First-principles data

At the vdW-DF2 level, a neutral aluminum vacancy defect (next to 1 P and 3 Sb) in rhombohedral InAl3P3Sb in R3m (32-atom cell) shows a max. atomic spin moment ms of 0.510 Bohr magnetons.
At the HSE06 hybrid DFT level, orthorhombic ZnTe in Pmmn shows a calculated minimum direct band gap of 2.140 eV. Experimentally, ZnTe (cubic, F-43m) has a band gap of 2.26 eV (300 K).
At the PET-OMAD-S (machine-learned potential) level, La2PtSe in P63/mmc shows a bulk modulus K of 71 GPa.
According to DFT (PBEsol), Sb substituting for Ti in gamma-TiAl in P4/mmm (1 in 16) has an energy of substitution of 0.9 eV.
At the MACE-MPA-0 (machine-learned potential) level, SrSn2Te3 in Pmc21 shows an E_f of -0.7 eV per atom.
At the OFR2 level, orthorhombic W3B in Cmcm shows a DOS within ~0.2 eV of EF of 0.522 states/eV per atom.
At the r²SCAN+SOC level, the (100) surface of TiTa2NbC4 in I-4m2 (11.0 Å film) shows a WF of 3.6 eV.
According to WC, Bi substituting for Ti in L12 TiCo3 in Pm-3m (1 in 8) (remark: doubtful) has a total spin moment ms of the cell of 18.52 Bohr magnetons.
According to Stillinger-Weber (force field), monoclinic Zn5Te3Se2 in C2 has a mean atomic volume of 26 Å³/atom.
According to PET-OMAD-S (machine-learned potential), silver on the iridium site in trigonal IrAl6Si2 in P31m (1 in 6) has an energy of substitution of 2.7 eV.
According to HSE06 hybrid DFT, Mg4Sc3TiRh4Pt4 in P-42m has an E_f of -1.1 eV per atom.
At the DFT (PBEsol) level, CdZnSiGeAs4 in I-4 shows an orientationally averaged effective hole mass (harmonic average) of 0.086 m0, a Voigt–Reuss–Hill shear modulus of 35.36 GPa, an isotropic Young's modulus in the Voigt–Reuss–Hill (VRH) scheme of 90.25 GPa, a c11 of 101.0 GPa, a c12 of 50.10 GPa and a c13 of 51.99 GPa.